tetragonal CaPbHfTiO6 (space group I-4) by RPBE (remark: doubtful: it includes the strain energy of another functional's geometry) => energy of mixing from CaPbTi2O6 and CaPbHf2O6 in the I-42m structure 6.290 meV/atom